First-principles data

gas-phase oxidative addition of GeH4 to Pt(CH2CHCH2)2 to form PtH(CH2CHCH2)2(GeH3) by ωB97X-D3(BJ) → Hirshfeld charge on the Pt in the first reactant 0.27 e, Ge-H distance (reacting bond in the second reactant) 1.53 Å, Ge-H Mayer bond order (reacting bond in the second reactant) 0.96, Hirshfeld charge on the Ge in the second reactant 0.24 e